Calculated properties

bare Mo(110) versus hydroxylated monoclinic ZrO2(-111), with 4.5 bridging OH per nm², initial uptake of MoCl5 after the inhibitor 3-hexyne (100 Pa; a layer with a one-molecule gap in each cell wherever it stays), 10 Pa precursor partial pressure / transition-state theory on rev-vdW-DF2//r2SCAN+rVV10 (no better than guessing on published processes) (remark: this method missed its lab check on sticking probabilities; first steps on ideal surfaces, not a film's selectivity; this approach missed its lab check on selectivity; uptake on Mo(110) may be too high; uptake on ZrO2 is rough) / log10 of the uptake rate on Mo(110) over that on ZrO2 (250 °C) 0.0 / log10 of the uptake rate on Mo(110) over that on ZrO2 (400 °C) 0.0 / log10 of the uptake rate on Mo(110) over that on ZrO2 (550 °C) 0.0